Calculated properties

At3 Br1 Rb4 [Cmmm]; r2SCAN+rVV10; E_above_hull 14 meV atom⁻¹; density 4.45 g/cm³; SOC-corrected formation energy -1.533 eV atom⁻¹